Simulation summary

[r²SCAN] triclinic In5GaN2P2As2 (#1): mean distance from In to its nearest neighbour = 2.211 Å